Crystal; Symmetry; Case; Theory; Remark; Result
the reaction N2H4* + I* → NH2NH* + HI* on N-terminated ε-TaN(10-11); -; -; optB88-vdW//rev-vdW-DF2; the same calculation in rev-vdW-DF2 missed its lab check; reaction barrier referenced to the separately adsorbed reactants 1.60 eV
(101) face of alpha-cristobalite SiO2 carrying 4.9 hydroxyls per square nanometre as single silanols; -; "C atom (in a molecule with no bond to the surface; bonded to 3 H and Ga) of intact adsorbed GaMe, at a coverage of 0.61/nm²"; r2SCAN ΔSCF on r2SCAN+rVV10 geometries; "its lab check passed, but had no case like this; at best metastable, as a reacted form is lower"; binding energy E_b of the carbon 1s level with respect to the vacuum level of the surface without adsorbates (calibrated to one measured line) 288.60 eV
pristine β-Si3N4(0001); -; "C atom (in C8H21N2Si; bonded to 3 H and C; one of 4 alike) of reacted SiH2(NEt2)2 (split into C8H21N2Si (on N and Si) and H (on Si)), at a coverage of 0.67/nm²"; PBEsol ΔSCF on r2SCAN+rVV10 geometries; "not checked against measurements; the surface is metastable, as it has a lower form; other products may be lower"; shift in C 1s core-electron binding energy from that of C bonded to 3 H and C in gas-phase SiH2(NEt2)2 0.61 eV
HiPr-amd adsorbed on Al/Cu-terminated η2-CuAl(001) (axes b < c < a); -; HiPr-amd: N,N'-diisopropylacetamidine; rev-vdW-DF2; this method missed its lab check on binding energies; "harmonic free energy of adsorption at 10 Pa and 200 °C -0.36 eV; harmonic free energy of adsorption at 10 Pa and 300 °C -0.03 eV; harmonic free energy of adsorption at 10 Pa and 400 °C 0.30 eV"
(001) facet of SnF4; -; ligand transfer F* + Ga(CH3)3 → CH3* + GaF(CH3)2, which hands CH3 to a top Sn atom (originally bonded to 6 F), 1.65 nm² slab cell; r2SCAN+rVV10; "this method missed its lab check on barriers; its electronic state is in doubt"; intrinsic barrier from the adsorbed state 0.41 eV
reaction SiH3Cl* → SiH3* + Cl* on Si-terminated CoSi2(111) precovered with 3.4 acac per nm²; -; 1.49 nm² cell, acac: acetylacetonate; RPBE//rev-vdW-DF2; "the layer has a lower arrangement that the search missed; the surface itself rearranges; the layer rearranges into a higher form than its reference, and a lower one may exist; only an estimate, as no saddle converged"; TS energy vs. gas-phase reactant 1.68 eV
H2O* → OH* + H* on acac-precovered Rh(211) (1.7 acac/nm²); -; 1.78 nm² cell, acac: acetylacetonate; optB88-vdW//rev-vdW-DF2; "the same calculation in rev-vdW-DF2 missed its lab check on clean surfaces' barriers; the clean surface's cell may differ in width"; change in apparent activation energy relative to the clean surface, both measured from the gas phase -0.03 eV
Al(CH3)2ClF adsorbed on Al/Ru-terminated RuAl(110); -; -; r2SCAN+rVV10//rev-vdW-DF2; "the same calculation in rev-vdW-DF2 missed its lab check; an adsorbate has partly split; the slab's lower magnetic state isn't used"; reaction energy of formation from solid aluminum and the gases CH4, HCl, HF and H2 -3.18 eV
amorphous Ga-Zn oxide (Ga:Zn = 1:2); -; O atom (neighbours Ga at 1.89 Å (which has 4 O), Zn at 1.99 Å (4 O), Zn at 2.00 Å (4 O), Zn at 2.11 Å (4 O)), defect-free, quenched sample 6, 1 eV broadening, energy scale calibrated to ZnO's measured peak; r2SCAN with a full core hole; "not checked against measurements; a learned potential made the glass"; "absolute height of the 1st of 3 peaks in the oxygen K-edge absorption spectrum 0.98 Mb; σ_peak (O K-edge, 2nd of 3 peaks) 1.24 Mb; O K-edge absorption cross section at the 3rd of 3 peaks 0.42 Mb"
fluorinated monoclinic HfO2(-111) surface at a F coverage of 18.3 nm⁻²; -; "reaction Hf* + 4 F* + PEt3(g) → Hf vacancy + HfF4(PEt3)(g) at a top Hf atom (originally bonded to 6 F; already out on the surface, 6.3 Å from its lattice site), rebuilt surface geometry, in-plane cell area 1.31 nm²"; HSE06-D3(BJ)//r2SCAN+rVV10; "not checked against measurements; the surface has many rebuilt forms, and lower ones may exist; the surface is metastable, as it has a lower form"; overall reaction energy, normalized per atom removed 1.42 eV
uncharged 180° domain wall in an SnS-type monolayer of Ge2STe (Ge and S above, Ge and Te below); -; inter-row starting position, two domain walls per 6 cells; r2SCAN+rVV10; "not checked against measurements; the wall may be at a saddle, and functionals differ widely"; "domain wall formation energy (< 0 when stripe domains are lower in energy) 121.96 meV/Å; peak polar displacement between the walls normalised to that of the uniformly polarised layer 0.97"
amorphous Ga-Zn oxide (Ga:Zn = 2:1); -; "O atom (bonded to 2 Ga and 1 Zn; 3.03 Å from the defect) at an O vacancy (charge 0; the missing O was bonded to 2 Ga and 1 Zn; nearest metals Ga at 1.5 Å, Ga at 1.5 Å, Zn at 2.3 Å, Ga at 2.9 Å and Ga at 3.3 Å)"; HSE06 on r2SCAN geometries; "such values missed their lab check; a learned potential made the glass; the sign means little, as η is near 1"; C_Q(¹⁷O) -4.84 MHz
TiSi2; Fddd; K on Ti's site, rich limits set by the pure elements or spontaneous vacancies, ignoring other compounds; r²SCAN; not checked against measurements; "solution energy of K under Ti-rich conditions, relative to bulk K 7.55 eV; solution energy of K under Si-rich conditions, relative to bulk K 5.96 eV"
ZnSnO3 in non-crystalline form; -; reaction Zn-O + H2 → Zn-H + H-O of one molecule with one Zn-O bond, one site chosen for a low-lying TS, bond length 2.07 Å, attacked Zn neighbors: 4 O, leaving O neighbors: 3 Zn + 1 Sn, angles to the bond: 97°, 111°, 125°; r2SCAN+rVV10; "this method missed its lab check on reaction energies; a learned potential made the glass; the search is unsure in glasses with a metal; reducing the cations instead may be far more favourable; includes a lasting rearrangement of the glass"; ΔE_rxn (vs. free molecule + empty glass, negative = favourable) 0.54 eV
the gas-phase protolysis Ir(EtCp)(CO)2 + CH3OH → Ir(CH3O)(CO)2 + EtCpH; -; EtCpH: 1-ethylcyclopentadiene; r2SCAN-D4//ωB97X-D3(BJ); the same calculation in ωB97M-V missed its lab check on transition metals' reaction enthalpies; ΔH_rxn at 298 K 135.6 kJ/mol
TaI5(ads) → TaI4(ads) + I(ads) on Al3Ta(110) (Al termination, H precoverage 17.2 nm⁻²); -; slab cell with a surface area of 1.4 nm²; r2SCAN+rVV10//rev-vdW-DF2; "the same calculation in rev-vdW-DF2 missed its lab check on clean surfaces' barriers; the surface itself rearranges; it may split as it lands; the search may have missed a lower arrangement of the layer; may include a further rebuilding of the surface"; forward barrier E_a,fwd, referenced to the adsorbed reactant 0.07 eV
unimolecular gas-phase decomposition of ZrCl4(PH3) to ZrCl4 + PH3; -; -; CCSD(T)//ωB97X-D3(BJ); not checked against measurements; 0 K bond dissociation energy 0.40 eV
4H-SiC(0001), with one OH on each top Si atom; -; recoil ejection of Si(OH) from the surface, center-of-mass impulse on Si(OH) along the outward normal, with its Si atom 2.06 Å below the highest atom and 3 Si-C bonds to the substrate, cell area 0.98 nm², T = 0 K; r²SCAN; -; "mean length of its Si-C bonds to the surface before the kick 1.88 angstrom; r(Si–O) within the group, before the kick 1.66 angstrom; r(O–H) within the group, before the kick 0.97 angstrom; net Bader charge on the group before the kick 2.06 e"
AlN (wurtzite), Mg content 16.7% and Hf content 16.7% of cation sites; -; (0001) film, -1% biaxial strain, one Al32Mg8Hf8N48 SQS, lowest-barrier unconstrained switching path found, 48 f.u.; r²SCAN; not checked against measurements; ferroelectric switching barrier 66.8 meV per formula unit
an extra Mo atom in amorphous Y2O3; -; charge +3, mean over cells; HSE06 on r2SCAN geometries; "not checked against measurements; a learned potential made the glass; a lower path may be missing; the glass settles at the lowest site, which raises the barrier"; activation barrier for moving 10 Å from the ground-state site 4.60 eV
otherwise hydrogen-terminated Si(110) surface; -; band of the Si-H stretch of SiH bonded to three Si (2 modes per cell) at the reacting site after the step Br* + H* → HBr(g) (at two bonded surface atoms (Ge-Br and Ge-H)), 1.3 nm² per periodic cell; r2SCAN+rVV10; the product may have lower forms; "⟨d⟩ of the stretching bonds 1.496 angstrom; bond-projected interatomic force constant in Cartesian coordinates 15.7 eV/Å²"
bare Pt(111); -; ordered monolayer of the thiol C7H8S (R-SH → RS* + ½ H2, R = benzyl); optB88-vdW on rev-vdW-DF2 geometries; this kind of calculation missed its lab check; packing density with the lowest energy per molecule among 3.75, 4.28 and 5 3.75 molecules/nm²
HfO2/SiO2 bilayer on (001) silicon; -; "Hf atom (bonded to 7 O at 2.01 to 2.39 Å; 2.3 Å from the defect's centre; 2.0 Å into the amorphous HfO2 from the SiO2/HfO2 interface nearest the channel's upper face) at an O vacancy (charge +2; 3.5 Å into the amorphous HfO2 from the SiO2/HfO2 interface nearest the channel's upper face) in a stack"; r2SCAN ΔSCF on HSE06 geometries; "atoms' shifts narrowly missed their lab check; one small model of the interface; atoms move off their sites; the defect has rebonded away from its first site; a final state kept from drawing electrons into an empty level; the frozen core made Hf's shifts 21% too large in test molecules"; Hf 4f BE shift (reference: mean peak position inside the amorphous HfO2, defect absent) 0.56 eV
interstitial oxygen in amorphous In2O3; -; site in which it sits as a peroxide ion with charge 0, the two O atoms having In neighbours at 2.21, 2.42 Å and at 2.25, 2.32, 2.56 Å respectively, Fermi level at E_CBM, μ_O = ½E_tot(O2); HSE; "a learned potential made the glass; not checked against measurements, and a related check on crystals missed; a single hole may be bound too weakly; one site in one model"; defect formation energy E^f[X^q] for q = -1 0.24 eV